Crystal  Symmetry  System  Functional  Longest distance from Cs to its first shell of neighbours [Å]  Strain normal to the (100) plane [%]
CsO2Cl  Cmcm, orthorhombic  +1.5% (100) biaxial strain  DFT-HSE06  3.395  -1.266